formula  symmetry  case  method  remark  result
CH2CHCH* dissociation into CH2CH* and CH* on the N/Ti-terminated TiN(100) surface  -  -  optB88-vdW//rev-vdW-DF2  the same calculation in rev-vdW-DF2 missed its lab check  barrier height from the adsorbed reactant to the transition state 1.74 eV
reaction H2* + I* → HI* + H* on Sc/Si-terminated ScSi(010) (axes c < a < b)  -  -  harmonic transition-state theory on rev-vdW-DF2  this method missed its lab check on barriers  log₁₀(k1/s⁻¹), forward step, per site with θ = 1 for each adsorbed reactant, T = 200 °C -8.0; log₁₀(k1/s⁻¹), forward step, per site with θ = 1 for each adsorbed reactant, T = 300 °C -4.6; log₁₀(k1/s⁻¹), forward step, per site with θ = 1 for each adsorbed reactant, T = 400 °C -2.3; log10 of the reverse rate constant in s⁻¹ at 300 °C, per site at unit coverages 12.1
tantalum mononitride  P-62m  Bi substitutional on Ta (Bi(Ta)), energetically preferred site among the inequivalent ones  DFT (r2SCAN)  not checked against measurements; may not be converged with the cell's size  heat of solution of bismuth (references: bulk Bi and bulk Ta) 5.55 eV
clean Si(100)-p(2×2) (buckled dimers) + 13.5 F/nm²  -  one impact of a neutral 50 eV Ar atom, along the surface normal, aiming point 0.1 Å from the uppermost Si atom, trajectory missing F 0.8 Å above the top by 1.30 Å and F 0.6 Å above the top by 1.50 Å, 0 K slab, at the instant of maximum force on the projectile  DFT (r2SCAN)  not checked against measurements; one trajectory, not a mean  potential energy U, with U = 0 for the slab at rest and the projectile infinitely far away 25.52 eV
reaction HI* → H* + I* on Ir(111) precovered with 1.9 hfac per nm²  -  1.61 nm² cell, hfac: hexafluoroacetylacetonate  r²SCAN+rVV10//rev-vdW-DF2  the same calculation in rev-vdW-DF2 missed its lab check on clean surfaces' barriers; the saddle is mainly another motion than the bond's breaking  barrier height from the adsorbed reactant to the transition state 0.05 eV; activation energy of the reverse reaction from the separately adsorbed products 1.86 eV
second reaction intermediate for cleaving the Si–O bond of Si(OSiH3)2(OH)–OH (a cluster representing SiO2) with HF2⁻ and NH4⁺ in water  -  3 further explicit waters, etchant at 1 mol/L, its parts already together, associative path; at this point: adduct  ωB97M-V/SMD//B3LYP-D4  -  Wiberg bond index of the Si–O bond to the leaving group 0.73; net atomic charge of the silicon centre from intrinsic atomic orbitals 1.91 e; IAO atomic charge on the departing O atom -0.91 e; Wiberg bond index of the newly formed Si–F bond 0.49
cubic scandium(III) oxide  Ia-3  N–vacancy defect pair (N(O)–V(O)), charge -1, C1 symmetry, local vibrational mode: the only one  HSE06 at r²SCAN's lattice  its lab check passed, but had no case like this; may lie within the host's longitudinal optical band  harmonic wavenumber 725 cm-1
amorphous InGaZnO_x (In/Ga/Zn molar ratio 2/1/3)  -  O atom (bonded to 1 In and 3 Zn; 3.32 Å from the defect) at an O vacancy (charge 0; the missing O was bonded to 1 In, 1 Ga and 2 Zn; nearest metals Zn at 1.6 Å, Zn at 1.6 Å, In at 2.0 Å, Ga at 2.3 Å and Zn at 3.3 Å)  DFT (r2SCAN)  not checked against measurements; a learned potential made the glass; with the core hole its sign may differ  O 1s BE shift (initial state only) vs. mean O BE of the defect-free film -0.48 eV; initial-state O 1s core-level shift (CLS) from the same atom's binding energy in the pristine structure 0.12 eV
HF2⁻-mediated Si–N bond breaking with NH4⁺ participation in the SiCN model compound Si(CH3)(NH2)2-NHSiH3 in water  -  reactants plus 3 explicit H2O, preformed etchant complex conc. 1 M, associative mechanism  r²SCAN-D4/SMD//B3LYP-D4  this method missed its lab check; the change with temperature is unreliable; probably overstates the barrier, as another protonated group would leave first; another path, with a much lower barrier, may be taken instead; ωB97M-V's Si-N barriers are far below those from measured etch rates  log₁₀(k_TST/s⁻¹) per bond (80 °C, [preassociated etchant] = 1 M) 7.9
reaction Al(N(CH3)2)2(acac)* → Al(N(CH3)2)2* + acac* on Al-terminated NiAl(100)  -  acac: acetylacetonate  r²SCAN+rVV10//rev-vdW-DF2  this method puts whole depositions too far uphill  ΔE of reaction with adsorbates at infinite separation -0.02 eV
aqueous cleavage of the Si-O bond of Si(OH)-O at a corner of the cube Si8O12, whose other corners bear H (a cluster model of SiO2) by HF  -  3 additional explicit H₂O, etchant at 1 mol L⁻¹, associative reaction path  LC-ωPBE-D3(BJ)/SMD//B3LYP-D4  this method missed its lab check; the change with temperature is unreliable  log10(k_Eyring/s⁻¹) per bond at 80 °C with 1 mol/L etchant 2.0
InGaZnO4:Pb (R3m) at a doping concentration of 7.7×10²⁰ cm⁻³ (6.25% of In replaced)  -  Ga and Zn on separate crystal planes, periodically arranged neutral dopants, cell fixed to the undoped r2SCAN one, spin-orbit interaction omitted  TASK on r²SCAN geometries  not checked against measurements  theoretical ⟨E⟩ − Ev of the minority-spin impurity band in the bandgap 2.17 eV; theoretical lower edge of the minority-spin impurity band in the gap relative to the VBM 1.96 eV; theoretical E_top − E_VBM of the minority-spin in-gap impurity band 2.21 eV; minority-spin in-gap impurity band filling 0.0 %; proportion of the impurity-induced minority-spin gap states residing on lead 36 %; total projected weight on Pb's neighbors of the in-gap impurity states in the minority spin channel 49 %
borophosphosilicate glass with three B and two P to 14 Si (modelled as Si28B6P4O75)  -  reaction P-O + HCl → P-Cl + H-O of one molecule with one P-O bond, at one 1.56 Å bond picked for a low transition state, with the attacked P bonded to 4 O, and the leaving O to 1 P and 1 Si at an angle of 134° to the bond  r²SCAN+rVV10  the glass is a bond-switching model; other bonds change too; the highest of 2 saddles  change in zero-point energy from the isolated gas molecule and empty glass to the transition state 0.04 eV
hydroxylated α-Al2O3(0001) slab carrying 15.3 bridging OH groups per square nanometer of surface  -  C atom (in a molecule with no bond to the surface; bonded to 3 H and C; one of 4 alike) of intact adsorbed Hf(NEtMe)4, adsorbate coverage of 0.73 per nm²  r²SCAN on r²SCAN+rVV10 geometries  -  ground-state partial charge on C from Bader analysis 0.03 e; net Bader charge of the core-ionized carbon atom, core-hole charge included -1.09 e; adsorbate Bader electron gain in the core-hole state (overstates charge transfer) 0.06; CLS_max − CLS_min for C 1s over like atoms (initial state) 0.07 eV
magnesia  -  Rh substitutional on Mg (Rh(Mg)), charge 0, spin 1/2, about D4h symmetry, nucleus: Rh with 6 O at 2.12 to 2.28 Å, part of the defect and with the most spin  hybrid DFT (HSE06)  transition-metal guests' couplings missed their lab check; the orbital term is left out, and may be large  smallest-magnitude principal value of the ¹⁰³Rh hyperfine tensor -4.21 MHz; second-largest-magnitude principal value of the ¹⁰³Rh hyperfine tensor 74.3 MHz; largest-magnitude eigenvalue of the ¹⁰³Rh hyperfine tensor A 74.3 MHz; core-polarisation contribution to the isotropic ¹⁰³Rh hyperfine constant 16.0 MHz
wurtzite AlN  P63mc  Si on Al's site next to Ti on Al's site, in its lowest form at each charge  DFT (r2SCAN)  not checked against measurements  lowest principal value of the defect elastic dipole, q = +1, Fermi energy at the valence-band maximum (expansion positive) -1.5 eV; intermediate principal value of the elastic dipole tensor (positive = expansive) for charge state +1, Fermi level at the VBM 1.8 eV; largest principal value of the elastic dipole tensor in charge state +1 with the Fermi level at the VBM (positive for lattice expansion) 4.6 eV
amorphous In-Ga mixed oxide with a molar In-to-Ga ratio of 1:2  -  O atom (bonded to 2 In and 2 Ga at 1.95 to 2.25 Å), sample 6, generated by quenching, no defect introduced  LAK on r²SCAN geometries  such values missed their lab check; a learned potential made the glass  ¹⁷O quadrupole coupling C_Q (eQV_zz/h) 2.59 MHz
O vacancy occupied by a single H atom in amorphous In-Ga-Sn-O (In:Ga:Sn = 1:1:1)  -  6 sampled electron trap sites, EF at the CBM  hybrid DFT (HSE06)  a learned potential made the glass; not checked against measurements  fraction of sites with stable charge state +1 100 %
gaseous Ni(CO)2(NCMe)  -  name: (acetonitrile)dicarbonylnickel  binary-encounter-Bethe (BEB) theory on G0W0 levels//ωB97X-D3(BJ)  not checked against measurements  total ionization cross section at an incident electron energy of 10 eV 0.417 Å²; total ionization cross section at an incident electron energy of 12 eV 0.942 Å²; total ionization cross section at an incident electron energy of 15 eV 1.97 Å²; total ionization cross section at an incident electron energy of 20 eV 4.81 Å²; total ionization cross section at an incident electron energy of 30 eV 9.70 Å²; total ionization cross section at an incident electron energy of 50 eV 14.5 Å²
initially bare Nb(110), after adsorbing 6.5 F per nm²  -  removal of one surface atom as NbF5(g), 0.92 nm² cell  RPBE//r²SCAN+rVV10  not checked against measurements; an upper bound  energy required for removal at the least strongly held site found, any ligands being taken from the surface 5.23 eV
zinc-blende ZnS  F-43m  interstitial H, charge -1, C2v symmetry, local vibrational mode: the 2nd highest of 3  DFT (r2SCAN)  -  mode kinetic energy fraction on the defect H 0.98; angle between ⟨100⟩ and the displacement of the defect H atom 0 degrees
reaction Rh(C2H4)2(acac)* → Rh(CH3C(O)CHC(CH2)O)(C2H4)2* + H* on Rh(211) precovered with 11.2 H per nm²  -  1.78 nm² cell, acac: acetylacetonate  rev-vdW-DF2  this method missed its lab check on clean surfaces' barriers  barrier height from the adsorbed reactant to the transition state 0.38 eV
CH3CHOH adsorbed on Mo(110) precovered with 1.7 PhEt per nm²  -  1.75 nm² cell, PhEt: ethylbenzene  r²SCAN+rVV10//rev-vdW-DF2  the same calculation in rev-vdW-DF2 missed its lab check on clean surfaces; the search may have missed a lower arrangement of the layer; the clean surface's cell may differ in width  shift in adsorption energy vs. the clean surface (positive if weaker) 0.25 eV
hexagonal lanthanum(III) oxide  P-3m1  Ni substitutional on La (Ni(La)), M_tot = 2 μ_B at q = -1, M_tot = 1 μ_B at q = -2, metastable state at q = -2  DD-r²SCAN  it has rearranged away from the named sites  mass-weighted displacement ΔQ between charge states -1 and -2 7.78 amu^½ Å; max. atomic displacement, -1/-2 0.88 Å